HSE run on 2H-MoSe2 (P63/mmc, no. 194), Fe_i (remark: a lower state may be missing; less sure for a partly filled d or f shell; this method missed its lab check) finished: E(2+/+) - E_VBM = 0.47 eV, E_CBM - E(2+/+) = 0.94 eV
r²SCAN+rVV10 run on wurtzite GaN co-doped with Zn (8.33% of cation sites) and Zr (8.33% of cation sites), +2% biaxially strained (0001) film, disorder represented by a single Ga40Zn4Zr4N48 SQS, concerted polarization flip through the flat-layered hexagonal structure finished: cell volume per cation at the saddle point = 22.71 Å³, c/a ratio at the saddle point = 1.475, calculated E_g (at the transition state) = 1.80 eV
ωB97M-V//ωB97X-D3(BJ) run on gaseous Mo(NH2NH)CpCl2 finished: ground-state spin multiplicity = 3
optB86b-vdW on r²SCAN geometries run on RuSi (Pm-3m, no. 221), iridium diffusing by the vacancy mechanism, occupying the Ru lattice site, associated with a missing Ru atom (remark: not checked against measurements) finished: vacancy–solute binding energy, positive for attraction = 0.22 eV
r²SCAN with semicore states run on a-InGaZnO (In:Ga:Zn = 5:1:6), O atom (bonded to 1 In, 1 Ga and 1 Zn at 1.85 to 2.14 Å), pristine, quenched model 7 (remark: such values missed their lab check; a learned potential made the glass) finished: electric quadrupole coupling constant C_Q of the O-17 nucleus = 4.42 MHz
RPBE on rescaled r²SCAN geometries run on Mo (Im-3m, no. 229), brittle cleavage along a (100) sheet of Cu solutes occupying Mo lattice sites, 1 Cu per 4 primitive in-plane unit cells (planar density 2.52 × 10¹⁴ cm⁻²), electrically neutral cell, fracture plane between layers initially 1.58 Å apart (remark: not checked against measurements; may be of another magnetic state) finished: relaxed work of separation W_sep (both surfaces combined) = 5.20 J/m²
G0W0@ωB97X-D3(BJ)//ωB97X-D3(BJ) run on gaseous TeOF3, name: trifluorooxotellurium (remark: not checked against measurements) finished: binding energy of occupied level 13, counted from the highest, with levels of like energy grouped = 18.1 eV, binding energy of occupied level 14, counted from the highest, with levels of like energy grouped = 22.4 eV, binding energy of occupied level 15, counted from the highest, with levels of like energy grouped = 30.4 eV, binding energy of occupied level 16, counted from the highest, with levels of like energy grouped = 32.3 eV, binding energy of occupied level 17, counted from the highest, with levels of like energy grouped = 36.6 eV, binding energy of occupied level 18, counted from the highest, with levels of like energy grouped = 38.0 eV
DD-r²SCAN run on m-HfO2, H_i-O_i pair, N↑ − N↓ equivalent to 0 μB at q = +1 and 1 μB at q = 0, higher-lying local minimum at q = 0 (remark: one charge is never the lowest (negative U)) finished: total mass-weighted distortion ΔQ (+1/0) = 4.52 amu^½ Å, maximum ionic displacement between the +1 and 0 charge states = 0.46 Å
r²SCAN with semicore states run on Ga2O3 in the amorphous state, Ga atom (bonded to 4 O at 1.80 to 1.85 Å), pristine, quenched model 5 (remark: such values missed their lab check; a learned potential made the glass; the sign means little, as η is near 1) finished: ⁷¹Ga quadrupole coupling C_Q (eQV_zz/h) = -14.3 MHz
r²SCAN+rVV10 run on Ge(100)-2×1 with each dimer capped by one OH and one H and all OH aligned along one side of the row, etch step (*Ge)2(*GeH)Ge(OH) + HCl(g) → (*Ge)(*GeH)GeCl(OH) + *GeH (HCl breaking the Ge-Ge back bond), reactive Ge, pre-reaction bond lengths O 1.80, Ge 2.44, Ge 2.45, Ge 2.52 Å, 2.45 Å bond broken, 1.28 nm² supercell (remark: not checked against measurements) finished: reaction energy from separated reactants to product = -0.21 eV, ΔE_rxn (separated reactants → product, best site found) = -0.30 eV
DD-PBE0 on HSE06 geometries run on alpha-GaN, Mn_Ga-Be_i pair, charge +2, spin 2, about Cs symmetry, nucleus: Ga with 4 N at 1.94 to 1.98 Å, 3.22 Å from the atom with the most spin finished: ⁶⁹Ga quadrupole coupling constant = 8.17 MHz, atomic spin population (Voronoi partitioning) = 0.007 electrons
r²SCAN run on diffusion of the interstitial H in bulk tetragonal MoSi2 (remark: this method missed its lab check) finished: E_m = 0.36 eV
LAK on r²SCAN geometries run on a-InGaZnO (In:Ga:Zn = 10:1:1), Zn atom (bonded to 4 O; 3.42 Å from the defect) at an O vacancy holding one H (charge -1; as H on metal; the missing O was bonded to 4 In; nearest metals In at 2.0 Å, In at 2.0 Å, In at 2.5 Å, In at 2.5 Å and Zn at 3.4 Å) (remark: such values missed their lab check; a learned potential made the glass; it may ionize in a larger cell; metals trap two of the electrons, and in HSE06 such forms are almost never as stable as charge +1; the sign means little, as η is near 1) finished: C_Q (e²qQ/h) of ⁶⁷Zn = 14.7 MHz
ωB97M-V//r²SCAN+rVV10 run on MeOH adsorbed on Si(111), with one OH on each top Si atom, coverage 0.87 per nm², intact (remark: not checked against measurements; an idealized termination) finished: ΔE_ads (negative means binding) = -0.73 eV
LAK on r²SCAN geometries run on amorphous In-Zn oxide (In:Zn = 1:2), Zn atom (bonded to 4 O at 1.90 to 2.01 Å), defect-free, quenched sample 3 (remark: such values missed their lab check; a learned potential made the glass) finished: C_Q (e²qQ/h) of ⁶⁷Zn = -17.1 MHz
r²SCAN ΔSCF run on amorphous GaZnO_x (Ga/Zn = 2/1), O atom (neighbours Ga at 1.85 Å (which has 4 O), Zn at 1.87 Å (4 O), Zn at 1.95 Å (4 O); 3.83 Å from the defect) at an O vacancy with one H 4.1 Å away (charge -1; as H on metal; the missing O was bonded to 2 Ga and 1 Zn; the metals nearest to the vacant site are Zn at 1.3 Å, Ga at 1.4 Å, Ga at 2.5 Å, Ga at 3.3 Å and Ga at 3.7 Å) (remark: not checked against measurements; a learned potential made the glass; metals trap two of the electrons; includes a lasting rearrangement of the glass; without the cell's charged background, about 0.2 eV higher per unit of positive charge) finished: core-electron binding energy shift ΔCEBE of O 1s from the O mean in the defect-free film = -0.86 eV